Computed values

monoclinic Sc3NiSi3 (001) in C2/m, nonmagnetic calculation / DFT-r2SCAN / surface energy σ 1.52 J m-2
hexagonal Ti4GaC2 (20-21) in P63/mmc / r²SCAN+rVV10 / surface energy σ 2.50 J m-2
half-Heusler MgCuBi in F-43m, (110) surface / DFT-PBEsol / surface energy σ 0.73 J m-2
NiMn2Te4 in Fd-3m, (211) surface / DFT-r2SCAN / surface energy σ 0.44 J m-2
VSiO3 in C2/c, (010) surface / r²SCAN+U / surface energy σ 1.35 J m-2
Dy5Sb2 in Cmcm, (151) surface / r²SCAN+rVV10 / surface energy σ 1.15 J m-2
monoclinic Ag2CdSnSe2S2 (100) in C2 / r²SCAN+rVV10 / surface energy σ 0.35 J m-2
cubic ordered In0.75Al0.25Bi (331) in P-43m / DFT-r2SCAN / surface energy σ 0.44 J m-2
wurtzite-derived Zn2PN3 (100) / DFT-r2SCAN / surface energy σ 1.40 J m-2
RbPd4Sb12 in Im-3, (100) surface / DFT-r2SCAN / surface energy σ 0.43 J m-2
CaAg10Al2 in Fmmm, (011) surface / DFT-r2SCAN / surface energy σ 0.95 J m-2
monoclinic CrTi3Te6 (001) in C2/m / DFT-r2SCAN / surface energy σ 0.33 J m-2
MgNb2N3 in P63/mcm, (21-30) surface / DFT-r2SCAN / surface energy σ 2.51 J m-2
orthorhombic CsTlHg2Se4 (001) in I222 / DFT-r2SCAN / surface energy σ 0.14 J m-2
orthorhombic Ag2CdSiS4 (100) in Pna21 / DFT-r2SCAN / surface energy σ 0.28 J m-2
D023-ZrGa3 (112) / r²SCAN+rVV10 / surface energy σ 1.48 J m-2